MgZn7Se8 [F-43m], C on Se's site, an ordered alloy, on the 16e site with 3 Zn + 1 Mg neighbours at a mean 2.47 Å | HSE06 | luminescence band width at 300 K for capture of a hole by the defect with charge -2: 0.40 eV
Al$_{2}$SbAs [P-4m2], point defect Mn$_{\mathrm{Al}}$, an ordered alloy | HSE06 (remark: this method missed its lab check on levels) | emission linewidth at 300 K for electron capture by the 0 charge state: 0.24 eV
Al$_{7}$ScN$_{8}$ [Cm], point defect Mn$_{\mathrm{i}}$, an ordered alloy | HSE06 (remark: a lower state may be missing; this method missed its lab check on levels) | luminescence band width at 300 K for capture of a hole by the defect with charge +1: 0.53 eV
Al8SbAs7 [F-43m], interstitial W, an ordered alloy | DD-RSH-CAM (remark: a lower state may be missing; this method missed its lab check on levels) | luminescence band width at 300 K for capture of a hole by the defect with charge 0: 0.22 eV
MgZn3Se4 [P-43m], Pd on Zn's site, an ordered alloy | HSE06 | luminescence band width at 300 K for capture of a hole by the defect with charge -1: 0.28 eV
cubic In3AlAs4 [P-43m, #215], Al-site Bi, ordered alloy | HSE06 | luminescence band width at 300 K for capture of a hole by the defect with charge 0: 0.19 eV
zircon (ZrSiO$_{4}$), point defect W$_{\mathrm{Zr}}$ | DD-RSH-CAM | luminescence band width at 300 K for capture of a hole by the defect with charge 0: 0.83 eV
AlGa$_{7}$As$_{8}$ [F-43m], point defect Sb$_{\mathrm{Ga}}$, an ordered alloy, on the 4a site with 4 As neighbours at a mean 2.46 Å | DD-RSH-CAM | luminescence band width at 300 K for capture of a hole by the defect with charge +1: 0.26 eV
AlGa$_{3}$P$_{4}$ [P-43m], point defect Li$_{\mathrm{Al}}$, an ordered alloy | DD-RSH-CAM (remark: not converged with the cell's size; a charge may not be stable) | emission linewidth at 300 K for electron capture by the -1 charge state: 0.35 eV
MgZnSe2 [P-4m2], Cr on Mg's site, an ordered alloy | HSE06 (remark: this method missed its lab check on levels) | emission linewidth at 300 K for electron capture by the +1 charge state: 0.37 eV
cubic perovskite TiSrO$_{3}$, point defect Pd$_{\mathrm{i}}$ | DD-RSH-CAM (remark: a lower state may be missing; this method missed its lab check on levels) | luminescence band width at 300 K for capture of a hole by the defect with charge +1: 0.76 eV
zinc-blende AlP [F-43m], Rh on Al's site | DD-RSH-CAM | emission linewidth at 300 K for electron capture by the +1 charge state: 0.32 eV
luzonite Ga3AlAs4 [P-43m], interstitial Ti, an ordered alloy | DD-RSH-CAM (remark: a lower state may be missing; this method missed its lab check on levels) | emission linewidth at 300 K for electron capture by the +2 charge state: 0.21 eV